adsorbed WCl5 on tetragonal WSi2(112) (Si termination, 7.2 H/nm² preadsorbed), 1.24 nm² cell by rev-vdW-DF2 (remark: the layer rearranges into a higher form than its reference, and a lower one may exist) => d_min(W–Si), adsorbate W to surface Si 2.68 Å, d_min(Cl–Si), adsorbate Cl to surface Si 2.23 Å, longest tungsten-chlorine bond length in the adsorbate 2.49 Å